The (111) surface of B2 RhAl [Pm-3m] (ending in half a plane of Rh over Al) was studied in r²SCAN, where its out-of-plane displacement of outer rhodium atoms (positive away from the slab centre) equals -0.23 angstrom.
A (100)-oriented surface of UAs2 (uranium diarsenide) [No. 129] (top layer UAs2, then UAs2) was studied in r²SCAN, where its out-of-plane displacement of outer uranium atoms (positive away from the slab centre) equals -0.19 angstrom.
Within r²SCAN, the (10-14) surface of AgInS2 [R-3m] (ending in AgInS2 over AgInS2) is found to have an out-of-plane displacement of outer silver atoms (positive away from the slab centre) of -0.16 angstrom and an out-of-plane displacement of outer indium atoms (positive away from the slab centre) of -0.14 angstrom.
A (100)-oriented surface of KNH2SO3 (potassium sulfamate) [No. 57] (top layer O, then S) was studied in r²SCAN, where its out-of-plane displacement of outer oxygen atoms (positive away from the slab centre) equals -0.04 angstrom.
Within r²SCAN, a (100)-oriented surface of LaCoO3 (lanthanum cobaltite) [No. 62] (top layer O, then LaCoO) is found to have an out-of-plane displacement of outer oxygen atoms (positive away from the slab centre) of -0.23 angstrom.
a (11-1)-oriented RbMnF4·H2O surface [No. 15] (top layer H, then Rb) was studied in r2SCAN+U, where its out-of-plane displacement of outer hydrogen atoms (positive away from the slab centre) equals 0.10 angstrom.
The (110) surface of SrCd2 [Imma] (ending in Cd over Sr) was studied in r²SCAN, where its out-of-plane displacement of outer cadmium atoms (positive away from the slab centre) equals -0.25 angstrom.
Within r²SCAN, a (101)-oriented pseudo-scheelite cesium perrhenate surface (top layer O, then O, Re, O, ReO2, 2 O and Cs) is found to have an out-of-plane displacement of outer oxygen atoms (positive away from the slab centre) of -0.18 angstrom.
A (201)-oriented surface of cavoite (CaV3O7) (top layer O (out of VO), then O, CaO2, CaVO2, V (out of VO) and 2 O) was studied in r2SCAN+U, where its out-of-plane displacement of outer oxygen atoms (positive away from the slab centre) equals -0.17 angstrom.
The (001) surface of NiSb2F12 [P-1] (ending in F over F, F and Sb) was studied in r2SCAN+U+rVV10, where its out-of-plane displacement of outer fluorine atoms (positive away from the slab centre) equals 0.01 angstrom.
Within r²SCAN, a (112)-oriented Y2Pt3CuSi4 surface [No. 115] (top layer PtSi, then Y2PtCuSi2) is found to have an out-of-plane displacement of outer silicon atoms (positive away from the slab centre) of -0.17 angstrom and an out-of-plane displacement of outer platinum atoms (positive away from the slab centre) of -0.26 angstrom.
Within r²SCAN, a (110)-oriented fcc lanthanum surface (top layer La, then La) is found to have an out-of-plane displacement of outer lanthanum atoms (positive away from the slab centre) of -0.12 angstrom.
A (10-11)-oriented surface of YSi2 (yttrium disilicide) [No. 191] (top layer Si, then Y) was studied in r²SCAN, where its out-of-plane displacement of outer silicon atoms (positive away from the slab centre) equals 0.07 angstrom.
a (10-11)-oriented La3Pd4 surface [No. 148] (top layer half a layer of Pd, then Pd and La) was studied in r²SCAN, where its out-of-plane displacement of outer palladium atoms (positive away from the slab centre) equals -1.23 angstrom.
a (111)-oriented thenardite-type cadmium orthosilicate surface (top layer Cd, then O) was studied in r²SCAN, where its out-of-plane displacement of outer cadmium atoms (positive away from the slab centre) equals -0.32 angstrom.
Within r²SCAN, a (001)-oriented Pt3Ge surface [No. 12] (top layer half a layer of Pt, then Ge) is found to have an out-of-plane displacement of outer platinum atoms (positive away from the slab centre) of -0.38 angstrom.
Within r²SCAN, a (11-20)-oriented Zn3InGaO6 surface [No. 160] (top layer Zn3InGaO6, then Zn3InGaO6) is found to have an out-of-plane displacement of outer gallium atoms (positive away from the slab centre) of -0.10 angstrom and an out-of-plane displacement of outer indium atoms (positive away from the slab centre) of -0.13 angstrom.
Within r²SCAN, the (100) surface of SrRuO3 [C2/m] (ending in O over Sr) is found to have an out-of-plane displacement of outer oxygen atoms (positive away from the slab centre) of -0.08 angstrom.
Within r²SCAN, the (010) surface of SrSiO3 [P212121] (ending in O over O) is found to have an out-of-plane displacement of outer oxygen atoms (positive away from the slab centre) of -0.44 angstrom.
Within r²SCAN, the (001) surface of SrTeO3 [P21/c] (ending in O over Sr) is found to have an out-of-plane displacement of outer oxygen atoms (positive away from the slab centre) of 0.19 angstrom.
Within r²SCAN, a (110)-oriented MoNi4 surface [No. 87] (top layer Ni, then Ni and Mo) is found to have an out-of-plane displacement of outer nickel atoms (positive away from the slab centre) of -0.12 angstrom.
The (10-12) surface of BaZn(CO3)F2 [P63/m] (ending in F over O) was studied in r²SCAN, where its out-of-plane displacement of outer fluorine atoms (positive away from the slab centre) equals -0.31 angstrom.
a (111)-oriented SrNi2P4 surface [No. 70] (top layer Sr, then 2 P) was studied in r²SCAN, where its out-of-plane displacement of outer strontium atoms (positive away from the slab centre) equals -0.19 angstrom.
Within r²SCAN, a (100)-oriented BeCdGe2P4 surface [No. 82] (top layer half a layer of P, then P) is found to have an out-of-plane displacement of outer phosphorus atoms (positive away from the slab centre) of -0.09 angstrom.
The (010) surface of CuGaSeS [Cc] (ending in Cu over GaSeS) was studied in r²SCAN, where its out-of-plane displacement of outer copper atoms (positive away from the slab centre) equals -0.62 angstrom.
The (001) surface of Ca4Pd4Si3 [C2/c] (ending in Pd over Si) was studied in r²SCAN, where its out-of-plane displacement of outer palladium atoms (positive away from the slab centre) equals -1.85 angstrom.
A (001)-oriented surface of PdTe2 (palladium ditelluride) [No. 64] (top layer Te, then Pd) was studied in r2SCAN+rVV10, where its out-of-plane displacement of outer tellurium atoms (positive away from the slab centre) equals -0.01 angstrom.
The (1-11) surface of C6H8Ag2N4O6S [P-1] (ending in Ag (out of AgC2HSO) over HN (out of HNO), O, CN, O (out of HNO), C2HSO (out of AgC2HSO) and 2 H) was studied in r2SCAN+rVV10, where its out-of-plane displacement of outer silver atoms (positive away from the slab centre) equals -0.40 angstrom.
Within r2SCAN+rVV10, a (21-30)-oriented surface of ZrI3 (zirconium triiodide) [No. 193] (top layer 0.5 I (out of ZrI), then half a layer of I, half a layer of I, ZrI0.5 (out of ZrI) and I) is found to have an out-of-plane displacement of outer iodine atoms (positive away from the slab centre) of 0.00 angstrom.
a (210)-oriented TaSe4 surface [No. 124] (top layer Se, then Se, Se and Se) was studied in r²SCAN, where its out-of-plane displacement of outer selenium atoms (positive away from the slab centre) equals -0.32 angstrom.
Within r²SCAN, a (10-11)-oriented Hf2GaN surface [No. 166] (top layer half a layer of Ga, then Hf) is found to have an out-of-plane displacement of outer gallium atoms (positive away from the slab centre) of -0.43 angstrom.
a (101)-oriented TiGeSb surface [No. 129] (top layer Sb, then Ge) was studied in r²SCAN, where its out-of-plane displacement of outer antimony atoms (positive away from the slab centre) equals -0.04 angstrom.